Task: estimate the TASK on r²SCAN geometries result for Zn2SnO4 (P4122) with 6.25% of the Zn sites occupied by W (1.5×10²¹ cm⁻³) (neutral dopant in a periodic supercell, site coordinated by 6 O, undoped r2SCAN lattice parameters, site symmetry 2, without SOC) (remark: not checked against measurements).
Answer: calculated mean energy of the majority-spin impurity band in the gap (above the valence band edge) 2.72 eV, calculated bottom of the majority-spin impurity band in the gap (above the valence band edge) 2.49 eV, calculated top of the majority-spin impurity band in the gap (above the valence band edge) 2.87 eV, filling of the majority-spin impurity band in the gap 100 %, share on W of the majority-spin impurity band in the gap 78 % and share on W's neighbors of the majority-spin impurity band in the gap 13 %

Task: estimate the LAK on r²SCAN geometries result for SiC (polytype 3C, space group F-43m, dopant Tl, Si-site dopant occupancy 6.25%, concentration 3.0×10²¹ cm⁻³) (regularly spaced neutral dopants, constrained to the pristine r2SCAN cell, no SO coupling) (remark: not checked against measurements; its carriers are neither clearly free nor bound; the valence band edge is ill-defined).
Answer: calculated mean energy of the majority-spin impurity band in the gap (above the valence band edge) 0.11 eV, calculated bottom of the majority-spin impurity band in the gap (above the valence band edge) -0.14 eV, calculated top of the majority-spin impurity band in the gap (above the valence band edge) 0.36 eV, filling of the majority-spin impurity band in the gap 81 %, share on Tl of the majority-spin impurity band in the gap 16 % and share on Tl's neighbors of the majority-spin impurity band in the gap 37 %

Q: What does TASK on r²SCAN geometries give for substitutionally Nb-doped MgZnO2 (Pmc21, 6.25% of Zn sites, 1.3×10²¹ cm⁻³) (neutral dopants arranged periodically in an ordered alloy, fixed undoped r2SCAN cell, without spin-orbit interaction) (remark: not checked against measurements)?
A: The calculated mean energy of the majority-spin impurity band in the gap (above the valence band edge) is 3.27 eV, the calculated bottom of the majority-spin impurity band in the gap (above the valence band edge) is 3.27 eV, the calculated top of the majority-spin impurity band in the gap (above the valence band edge) is 3.28 eV, the filling of the majority-spin impurity band in the gap is 100 %, the share on Nb of the majority-spin impurity band in the gap is 81 % and the share on Nb's neighbors of the majority-spin impurity band in the gap is 15 %.

Task: estimate the LAK on r²SCAN+rVV10 geometries result for hexagonal 2H-MoTe2 (P63/mmc) with Mo sites 4.17% occupied by Hf (5.4×10²⁰ dopants/cm³) (bulk, supercell with neutral dopants, fixed undoped r2SCAN+rVV10 lattice, Wyckoff site symmetry mm2, spin-orbit coupling omitted) (remark: not checked against measurements; another form is close in energy, and other methods may prefer it).
Answer: calculated mean energy of the majority-spin impurity band in the gap (above the valence band edge) 0.71 eV, calculated bottom of the majority-spin impurity band in the gap (above the valence band edge) 0.54 eV, calculated top of the majority-spin impurity band in the gap (above the valence band edge) 0.80 eV, filling of the majority-spin impurity band in the gap 0.0 %, share on Hf of the majority-spin impurity band in the gap 1 % and share on Hf's neighbors of the majority-spin impurity band in the gap 6 %

Task: estimate the TASK on r²SCAN geometries result for InP (F-43m) with Zr on 3.12% of the In sites (6.1×10²⁰ cm⁻³) (periodic array of neutral dopants, at the undoped r2SCAN+rVV10 lattice, site symmetry -42m, no spin-orbit coupling) (remark: not checked against measurements; another form is close in energy, and other methods may prefer it).
Answer: calculated mean energy of the majority-spin impurity band in the gap (above the valence band edge) 1.52 eV, calculated bottom of the majority-spin impurity band in the gap (above the valence band edge) 1.46 eV, calculated top of the majority-spin impurity band in the gap (above the valence band edge) 1.57 eV, filling of the majority-spin impurity band in the gap 100 %, share on Zr of the majority-spin impurity band in the gap 66 % and share on Zr's neighbors of the majority-spin impurity band in the gap 6 %

Task: estimate the LAK on r²SCAN geometries result for Si:Cd (Fd-3m, [Cd] = 7.7×10²⁰ cm⁻³, 1.56% of Si sites) (regularly spaced neutral dopants, constrained to the pristine r2SCAN cell, no SO coupling) (remark: not checked against measurements; its carriers are neither clearly free nor bound; the valence band edge is ill-defined).
Answer: calculated mean energy of the majority-spin impurity band in the gap (above the valence band edge) 0.11 eV, calculated bottom of the majority-spin impurity band in the gap (above the valence band edge) -0.06 eV, calculated top of the majority-spin impurity band in the gap (above the valence band edge) 0.31 eV, filling of the majority-spin impurity band in the gap 95 %, share on Cd of the majority-spin impurity band in the gap 15 % and share on Cd's neighbors of the majority-spin impurity band in the gap 25 %

Q: What does TASK on r²SCAN+rVV10 geometries give for HfS2 (P-3m1) with 5.56% As substitution for S (1.7×10²¹ cm⁻³) (layered bulk, periodic dopants (q = 0), undoped r2SCAN+rVV10 cell, w/o SOC) (remark: not checked against measurements; its carriers are neither clearly free nor bound; the valence band edge is ill-defined)?
A: The calculated mean energy of the majority-spin impurity band in the gap (above the valence band edge) is 0.15 eV, the calculated bottom of the majority-spin impurity band in the gap (above the valence band edge) is -0.08 eV, the calculated top of the majority-spin impurity band in the gap (above the valence band edge) is 0.41 eV, the filling of the majority-spin impurity band in the gap is 94 %, the share on As of the majority-spin impurity band in the gap is 28 % and the share on As's neighbors of the majority-spin impurity band in the gap is 15 %.

Q: What does HSE06 on r²SCAN geometries give for bulk AlN (P63mc) in which sulfur occupies 6.25% of the nitrogen positions (impurity density 3.0×10²¹ cm⁻³) (regularly spaced neutral dopants, constrained to the pristine r2SCAN cell, no SO coupling) (remark: not checked against measurements)?
A: The calculated mean energy of the majority-spin impurity band in the gap (above the valence band edge) is 3.48 eV, the calculated bottom of the majority-spin impurity band in the gap (above the valence band edge) is 2.92 eV, the calculated top of the majority-spin impurity band in the gap (above the valence band edge) is 3.76 eV, the filling of the majority-spin impurity band in the gap is 100 %, the share on S of the majority-spin impurity band in the gap is 1 % and the share on S's neighbors of the majority-spin impurity band in the gap is 38 %.

Task: estimate the HSE06 on r²SCAN geometries result for ZnO (P63mc) with Mn on 2.78% of the Zn sites (1.2×10²¹ cm⁻³) (periodic array of neutral dopants, at the undoped r2SCAN lattice, no spin-orbit coupling) (remark: not checked against measurements; the valence band edge is ill-defined).
Answer: calculated mean energy of the majority-spin impurity band in the gap (above the valence band edge) 0.56 eV, calculated bottom of the majority-spin impurity band in the gap (above the valence band edge) 0.45 eV, calculated top of the majority-spin impurity band in the gap (above the valence band edge) 0.67 eV, filling of the majority-spin impurity band in the gap 100 %, share on Mn of the majority-spin impurity band in the gap 56 % and share on Mn's neighbors of the majority-spin impurity band in the gap 29 %

Task: estimate the LAK on r²SCAN geometries result for the F-43m AlAs host with carbon incorporated at 1.56% of the aluminum lattice positions (3.4×10²⁰ cm⁻³) (regularly spaced neutral dopants, constrained to the pristine r2SCAN cell, no SO coupling) (remark: not checked against measurements).
Answer: calculated mean energy of the majority-spin impurity band in the gap (above the valence band edge) 1.29 eV, calculated bottom of the majority-spin impurity band in the gap (above the valence band edge) 1.01 eV, calculated top of the majority-spin impurity band in the gap (above the valence band edge) 1.37 eV, filling of the majority-spin impurity band in the gap 97 %, share on C of the majority-spin impurity band in the gap 23 % and share on C's neighbors of the majority-spin impurity band in the gap 42 %

Q: What does LAK on r²SCAN geometries give for InAlP2 (P-4m2) with Ge on 3.12% of the Al sites (3.4×10²⁰ cm⁻³) (ordered alloy, periodic array of neutral dopants, at the undoped r2SCAN lattice, no spin-orbit coupling) (remark: not checked against measurements)?
A: The calculated mean energy of the majority-spin impurity band in the gap (above the valence band edge) is 1.76 eV, the calculated bottom of the majority-spin impurity band in the gap (above the valence band edge) is 1.54 eV, the calculated top of the majority-spin impurity band in the gap (above the valence band edge) is 1.82 eV, the filling of the majority-spin impurity band in the gap is 99 %, the share on Ge of the majority-spin impurity band in the gap is 29 % and the share on Ge's neighbors of the majority-spin impurity band in the gap is 45 %.